Computed values

r2SCAN+U gives B8 MnO a density of 5.34 g/cm³ and an energy above competing phases of 106 meV/atom. When MnO (Fm-3m) is measured, the density is 5.39 g/cm³ (single crystal, 298 K).
HSE06 hybrid DFT predicts that ScTi4Ni4CuSn5 [R3m] has a calculated band gap of 0.28 eV.